DFT (PBE) gives zirconium oxide sulfide [F-43m, no. 216] an average electron effective mass of 0.48 m_0.
DFT-LDA gives Hf3SSe5 [R3] an average electron effective mass of 0.45 m_0.
r2SCAN meta-GGA gives tin(II) selenide [Cmcm, no. 63] an average electron effective mass of 0.22 m_0.
LDA (VWN) predicts that GeBi2Sb2S7 [P3m1] has an average electron effective mass of 0.20 m_0.
PBE+D3(BJ) gives Al4TeSeS2 [P3m1, no. 156] an average electron effective mass of 0.63 m_0.
r2SCAN meta-GGA gives lead hafnium tin oxide (Pb2HfSnO6) [P4/mmm, no. 123] (at 10 gigapascals) an average electron effective mass of 0.29 m_0.
DFT (PBEsol) predicts that hafnium titanium oxide (HfTi3O8) [C2/m, no. 12] (remark: doubtful) has an average electron effective mass of 0.91 m_0.
r2SCAN meta-GGA gives a sheet of SnSSe (+1.2% uniaxial strain along a shortest lattice vector) an average electron effective mass of 0.35 m_0.
DFT (PBEsol) predicts that indium aluminum phosphide (In4AlP5) [Imm2, no. 44] (at 2 gigapascals) has an average electron effective mass of 0.09 m_0.
PW91 gives LiAgCl2 [Pmn21] an average electron effective mass of 0.44 m_0.
DFT (PBE) gives C11Si [Cm, no. 8] an average electron effective mass of 0.64 m_0.
LDA (VWN) gives GaBN2 [R3m, no. 160] an average electron effective mass of 0.44 m_0.